Compound; Symmetry; System; Functional; Result
tetragonal Hf₅NbRu₄; #123; -; DFT (r2SCAN); electronic DOS in a window of about ±0.2 eV centered on the Fermi energy 0.432 states/eV per atom
LaHg2; P6/mmm; (11-20) surface, 12.5 Å film; DFT (r2SCAN); electronic DOS in a window of about ±0.2 eV centered on the Fermi energy 0.847 states/eV per atom
Ta₂W; -; (001)-cut slab, approx. thickness 10 Å, Nb instead of the outermost Ta; DFT (r2SCAN); electronic DOS in a window of about ±0.2 eV centered on the Fermi energy 0.950 states/eV per atom
La2RhSe; R-3m; -; r2SCAN+SOC; "electronic DOS in a window of about ±0.2 eV centered on the Fermi energy 0.614 states/eV per atom; mean Fermi speed 4.045 10⁵ m/s"